Simulation summary

crystal; space group; system; method; remark; result
single Pt adatom on a pseudomorphic Ru monolayer on Pt(111); -; -; DFT (PBEsol); "not checked against measurements; the added element's arrangement is assumed"; Ed (hopping, easiest direction) 0.520 eV
SiO₂/Si(110) stack; -; "O atom (bonded to 2 Si at 1.63 to 1.67 Å with an angle of 134°; 2.9 Å from the defect's centre; 0.3 Å into the amorphous SiO2 from the interface) at a Si dangling bond (backed by two O and one Si) with added OH (charge 0; 1.6 Å into the amorphous SiO2 from the interface) in a stack"; HSE06 ΔSCF; "atoms' shifts narrowly missed their lab check; one small model of the interface"; O 1s CLS vs. the same atom with the defect absent 0.19 eV
gas-phase ion-pair formation e⁻ + GeCl3(NMe2) → GeCl3⁻ + NMe2⁺ (rearranged) + e⁻; -; -; PBE0-D3(BJ)//ωB97X-D3(BJ); not checked against measurements; thermochemical onset at 0 K 5.06 eV
a-In-Ga-O (cation ratio In:Ga = 2:1); -; Ga atom (bonded to 5 O at 1.91 to 2.03 Å), undefected host, quenched structure no. 4; r2SCAN meta-GGA; "such values missed their lab check; a learned potential made the glass"; "⁷¹Ga C_Q 13.0 MHz; EFG tensor asymmetry 0.45"
nitrided SiO₂ on the (0001) and (000-1) faces of 4H-SiC; -; "O vacancy (charge +2; 5.4 Å into the amorphous SiO2 from the interface at the C face (000-1) of 4H-SiC; nearest its centre are Si at 2.5 Å, O at 2.5 Å and O at 2.5 Å) in a stack"; PBEsol on HSE06 geometries; "atoms' shifts narrowly missed their lab check; one small model of the interface; not converged with the cell's size"; "defect-induced Si 2p BE shift without final-state effects (one atom 2.5 Å from the defect center, lower signed value of the 2 site types there) 0.40 eV; defect-induced Si 2p core-level binding energy shift (initial-state approximation, single atom at 2.5 Å from the defect centre, higher-valued of 2 groups there) 1.33 eV; initial-state O 1s binding-energy shift caused by the defect (one atom 2.5 Å from the defect's centre, the 4th highest in value of 4 sorts there) 0.33 eV; defect-induced chemical shift of the oxygen 1s binding energy (initial state, one atom, 3rd highest value among 4 environments at 2.5 Å from the defect centre) 0.70 eV; defect-induced initial-state O 1s binding-energy shift for one atom 2.5 Å from the defect center (2nd highest value among 4 site types at that distance) 1.18 eV; initial-state O 1s core-level shift (CLS) in binding energy due to the defect for a single atom at 2.5 Å from its centre (highest in value of 4 inequivalent sites there) 1.27 eV"
α-cristobalite SiO₂(101) with a single-silanol surface concentration of 4.9 × 10¹⁴ cm⁻²; -; "reaction O-Sn(tBu)(NMe2)2* + NH3 → O-Sn(tBu)(NH2)(NMe2)* + HNMe2 (co-reactant's ligand exchange; following O-H* + Sn(tBu)(NMe2)3 → O-Sn(tBu)(NMe2)2* + HNMe2; the grafted Sn is bonded to one O of the surface), in-plane supercell area of 1.63 nm²"; HSE06-D3(BJ)//r2SCAN+rVV10; not checked against measurements; "energy change on reactant adsorption (adsorbed minus separated) -0.67 eV; reaction energy from separated reactants to separated products -0.05 eV; relative energy of the adsorbed product state before desorption (separated reactants = 0) -0.47 eV; desorption energy of the gas-phase product 0.43 eV"
(111) face of bare aluminum; -; ordered monolayer of the phosphonic acid C12H27O3P (R-PO(OH)2 → RPO3H* + ½ H2, R = dodecyl), 3.63 molecules/nm², 1 per cell; rev-vdW-DF2; "not checked against measurements; a thicker slab binds a little more weakly"; "monolayer formation energy per molecule from the uncoated substrate and the vapor (negative values favorable) -3.45 eV; energy change per unit area on reaction of the gas with the uncoated surface (negative if energy is released) -12.5 eV/nm²"
unbroken Si–O bond near the interface of HfO₂/SiO₂ on (110) silicon; -; 1.0 Å into the amorphous SiO2 from interface 1, the upper (110) face of Si against SiO2, total charge 0, reaction: among the atoms of Si-O + H2, a step that breaks H-H and forms O-H and Si-H; HSE06 + transition-state theory with a kT/h prefactor; "one path at one site in one model; a more direct path may be much lower; may include a change elsewhere in the stack; not checked against measurements"; "log10 of the ZPE-corrected reverse rate constant in s⁻¹ at 125 °C 7.8; log10 of the ZPE-corrected reverse rate constant in s⁻¹ at 400 °C 10.1"
NiSi₂; Fm-3m; fluorite structure, uniaxial tension along [100], all other stress components relaxed; RPBE; -; "Cauchy stress at 30% tensile strain 18.7 GPa; Cauchy stress at 32.5% tensile strain 19.7 GPa; Cauchy stress at 35% tensile strain 20.6 GPa; Cauchy stress at 37.5% tensile strain 21.6 GPa"
a-In-Ga-O (cation ratio In:Ga = 1:2); -; "O atom (bonded to 2 In and 1 Ga; 3.75 Å from the defect) at interstitial H (charge -1; as H on metal; nearest metals In at 1.8 Å, In at 1.9 Å, Ga at 2.6 Å, Ga at 3.0 Å and Ga at 3.1 Å)"; LAK on r2SCAN geometries; "such values missed their lab check; a learned potential made the glass; usually not the lowest form at this charge; includes a lasting rearrangement of the glass"; C_Q(¹⁷O) 4.84 MHz
bare rutile SnO2(110); -; "C atom (in C9H17HfN2; bonded to H, 2 C and Hf; one of 5 alike) of reacted HfCp(NMe2)3 (split into C9H17HfN2 (on O) and C2H6N (on Sn)), coverage 0.78 per nm²"; HSE06 ΔSCF on r2SCAN+rVV10 geometries; "not checked against measurements; other products may be lower"; C 1s BE shift from gas-phase CpHf(NMe2)3 (reference atom: C bonded to H, 2 C and Hf) 0.82 eV
a-Ga-Zn-O (cation ratio Ga:Zn = 1:2); -; "O atom (bonded to 2 Ga and 2 Zn; 3.26 Å from the defect) at interstitial H (charge -1; as a hydroxyl; nearest metals Ga at 2.4 Å, Ga at 2.6 Å, Zn at 2.6 Å, Zn at 2.8 Å and Zn at 3.0 Å)"; r2SCAN meta-GGA; "not checked against measurements; a learned potential made the glass; metals trap two of the electrons, and in HSE06 such forms are almost never as stable as charge +1; without the cell's charged background, about 0.2 eV higher per unit of positive charge; with the core hole its sign may differ"; "O 1s XPS binding energy shift (initial-state approximation) referenced to the mean of all O sites in the defect-free film 0.12 eV; initial-state O 1s core-level shift (CLS) from the same atom's binding energy in the pristine structure 0.05 eV"